Calculated properties

ZnPt3Mg2 (space group Cmmm) | r²SCAN | states at the Fermi level 0.21 per eV per atom
Bi2FeZr5 (space group Pbam) | r²SCAN | states at the Fermi level 0.59 per eV per atom
Pt2IrLa8 (space group C2/m) | r²SCAN | states at the Fermi level 0.91 per eV per atom
Ba3Rh2Au2 (space group C2/m) | r²SCAN | states at the Fermi level 0.39 per eV per atom
Co2Y3Ge4 (space group C2/m) | r²SCAN | states at the Fermi level 0.36 per eV per atom
TaAmO2N (space group Ama2) | r²SCAN | states at the Fermi level 0.12 per eV per atom
Au3InSn (space group P21/m) | r²SCAN | states at the Fermi level 0.35 per eV per atom
Au3PtPd4 (space group I4/mmm) | r²SCAN | states at the Fermi level 0.69 per eV per atom
Ga3Co2Fe3 (space group R3m) | r²SCAN | states at the Fermi level 0.52 per eV per atom
Rh4La6Ca (space group P1) | r²SCAN | states at the Fermi level 0.66 per eV per atom
AgIr4La6 (space group Cmcm) | r²SCAN | states at the Fermi level 0.54 per eV per atom
In4Rh (space group P4/mmm) | r²SCAN | states at the Fermi level 0.54 per eV per atom
MnSc4Ge8 (space group Pmm2) | r²SCAN | states at the Fermi level 0.41 per eV per atom
sulphotsumoite (Bi3Te2S) | r²SCAN+rVV10 | states at the Fermi level 0.033 per eV per atom
In2Au4Si (space group P2_1/m) | r²SCAN | states at the Fermi level 0.31 per eV per atom
Rh4Ca3P4 (space group I-43m) | r²SCAN | states at the Fermi level 0.60 per eV per atom